DFT results

- amorphous SiO2 with an areal OH density of 4.1 groups/nm², reaction O-H* + O-InMe2* → (O)2InMe* + CH4 (later ligand exchange; following O-H* + InMe3 → O-InMe2* + CH4; the grafted In is bonded to one O of the surface), 1.45 nm² supercell: ωB97M-V//r²SCAN+rVV10 (remark: not checked against measurements; includes a rearrangement after desorption; one patch of a glass that a learned potential made) desorption energy of the gaseous product -0.14 eV
- Si(111), with one H on each top Si atom, etch step (*Si)SiCl3 + Cl(g) → *Si• + SiCl4(g) (Cl• breaking the last Si-Si back bond), 1.15 nm² cell: rev-vdW-DF2//r²SCAN+rVV10 (remark: not checked against measurements) product desorption energy 0.34 eV
- monoclinic HfO2(-111) chlorinated to 2.3 terminal and 6.9 bridging Cl per square nanometre, etch step *HfCl2 + *O + HF(g) + H2O(g) → *HfCl2-F + *O-H + H2O(g) (HF splitting its H-F bond over HfCl2 and O, with H2O as the proton's relay), at a site where one Hf atom starts bonded to O at 1.98, O at 2.03, O at 2.06, O at 2.17, O at 2.31, Cl at 2.42, Cl at 2.73 Å, 1.31 nm² cell: HSE06-D3(BJ)//r²SCAN+rVV10 (remark: not checked against measurements; a better way to the gas may need less; includes the strain of a crowded layer) product desorption energy 0.69 eV
- Cl-covered Ge(110), reaction P(SiH3)3(g) + Cl* → P(SiH3)2* + SiH3Cl(g) (exchange with a surface group; the two bonds swap partners) at a surface Ge atom, 1.36 nm² cell: r²SCAN+rVV10 (remark: not checked against measurements; includes a rearrangement after desorption; includes the strain of a crowded layer) desorption energy of the gaseous product -1.87 eV